crystal & space group & system & method & remark & hole effective mass m_h* harmonically averaged over directions [m_e] \\
\hline
Mg2VO3 & Immm & -2% uniaxial strain along [010] & r2SCAN meta-GGA & doubtful & 3.212 \\